Simulation summary

At the RPBE//rev-vdW-DF2 level, the reaction Rh(Me-amd)(CO)2* → Rh(Me-amd)(CO)* + CO* on Rh(111) precovered with 6.4 CH3 per nm² (1.57 nm² cell, Me-amd: N,N'-dimethylacetamidinate) (remark: the saddle has no imaginary mode on a rigid slab) shows an activation barrier from the adsorbed reactant of 0.17 eV and an energy of the transition state less that on the clean surface, both relative to the gas of 0.76 eV.